Calculated properties

(11-20) facet of α-AlF3, ligand transfer F* + TiCl4 → Cl* + TiFCl3, which hands Cl to a top Al atom (originally bonded to 5 F), 1.39 nm² surface cell / r2SCAN+rVV10 (remark: this method missed its lab check on barriers; a higher saddle may lie on the way; a lower path may exist; a more strongly bound state lies off this path) / overall barrier (largest rise from any state to a later one, desorption included) 1.73 eV
amorphous AlOF, ligand transfer F* + HCOOH → HCOO* + HF, which hands HCOO to a top Al atom (originally bonded to 4 F and 2 O), 1.39 nm² cell / HSE06-D3(BJ)//r2SCAN+rVV10 (remark: r2SCAN+rVV10 missed its lab check on barriers; a higher saddle may lie on the way; one site of one small amorphous model; other bonds change too; the barrier may be largely the molecule's release from another site; the product has a lower form; the starting site has a lower form) / overall barrier (largest rise from any state to a later one, desorption included) 3.27 eV
hydroxylated α-Al2O3(0001) surface (15.3 bridging OH nm⁻²), reaction Ru(chd)(CO)3 → Ru(chd)(CO)2* + CO (neutral ligand's displacement; chd = 1,3-cyclohexadiene), 1.37 nm² surface cell / rev-vdW-DF2//r2SCAN+rVV10 (remark: not checked against measurements; a higher saddle may lie on the way; a lower path may exist; the path ends above the lowest product, and the step's own rise may be far lower; the saddle may be that of another motion) / overall barrier (largest rise from any state to a later one, desorption included) 2.01 eV
inward transport of nitrogen atoms at the (100)-oriented tungsten surface, θ_N = 1.2 atoms/nm², lowest surface minimum → lowest subsurface minimum ≤ 2.15 Å deep / r2SCAN+rVV10 on rescaled rev-vdW-DF2 geometries (remark: the same calculation in rev-vdW-DF2 missed its lab check) / overall barrier (without zero-point energy) 4.79 eV
diffusion of subsurface S toward the Al/Rh-terminated RhAl(110) surface, 1.3 S atoms/nm² coverage, out of the favoured site 2.15 to 4.3 Å below the surface into the favoured surface site / r2SCAN+rVV10 on rescaled rev-vdW-DF2 geometries (remark: not checked against measurements; metastable, as a structure with a displaced host atom lies lower; the saddle leads to a state with a displaced host atom) / overall barrier (without zero-point energy) 0.12 eV
C diffusing outward at the Si/Ti-terminated (131) surface of TiSi2 in the C54 structure, axes a < b < c, 1.4 C atoms/nm², from its most stable site 2.15 to 4.3 Å deep to that up to 2.15 Å deep / BEEF-vdW on rescaled rev-vdW-DF2 geometries (remark: not checked against measurements) / overall barrier (without zero-point energy) 0.60 eV
outward diffusion of S at the Si-terminated hexagonal MoSi2(10-11) surface, from the preferred subsurface site in the top 2.15 Å to the preferred adsorption site, at 1.4 S atoms per nm² / r2SCAN+rVV10 on rescaled rev-vdW-DF2 geometries (remark: not checked against measurements; a host atom moved far off its site; metastable, as a structure with a displaced host atom lies over 1 eV lower; a lower minimum on the inner side makes the barrier from there higher; the saddle leads to a state with a displaced host atom) / overall barrier (without zero-point energy) 0.11 eV
surface-fluorinated wurtzite ZnO(10-10), θ(F) = 11.9 nm⁻², ligand transfer F* + TaCl5 → Cl* + TaFCl4, which hands Cl to a top Zn atom (originally bonded to 4 F and 1 O), 1.34 nm² surface cell / HSE06-D3(BJ)//r2SCAN+rVV10 (remark: r2SCAN+rVV10 missed its lab check on barriers; a higher saddle may lie on the way; a lower path may exist; a more strongly bound state lies off this path; the surface is metastable, as it has a lower form) / overall barrier (largest rise from any state to a later one, desorption included) 1.17 eV
α-cristobalite SiO2(101) slab with 4.9 single Si–OH groups per square nanometer of surface, reaction O-SiH3* + OH → O-SiH2(OH)* + H (ligand's substitution by a radical; following O-H* + SiH3(NiPr2) → O-SiH3* + HNiPr2; the grafted Si is bonded to one O of the surface), 1.63 nm² supercell / HSE06-D3(BJ)//r2SCAN+rVV10 with a CCSD(T) cluster correction (remark: not checked against measurements; no saddle was found) / overall barrier (largest rise from any state to a later one, desorption included) 0.04 eV
hydroxylated β-Ga2O3(010) slab with a terminal OH density of 5.8 nm⁻² and a bridging OH density of 5.8 nm⁻², etch step *Ga + *OH + HBr(g) → *Ga-Br + H2O(g) (HBr turning OH into H2O), 1.37 nm² surface cell / RPBE//r2SCAN+rVV10 (remark: not checked against measurements; a barrierless path may exist; a better way to the gas may need less; a higher saddle may lie on the way; the saddle covers only a later part of the step) / overall barrier (largest rise from any state to a later one, desorption included) 0.58 eV
(100) crystal plane of beta-phase ZrF4, as a surface, ligand transfer F* + In(CH3)3 → CH3* + InF(CH3)2, which hands CH3 to a top Zr atom (originally bonded to 6 F), 1.54 nm² surface cell / r2SCAN+rVV10 (remark: this method missed its lab check on barriers; a lower path may exist; a more strongly bound state lies off this path) / overall barrier (largest rise from any state to a later one, desorption included) 2.21 eV
inward diffusion of C at the Si-terminated ZrSi2(021) surface, axes c < a < b, 1.6 C atoms/nm², from its most stable site on the surface to that up to 2.58 Å deep / r2SCAN+rVV10 on rescaled rev-vdW-DF2 geometries (remark: not checked against measurements) / overall barrier (without zero-point energy) 1.89 eV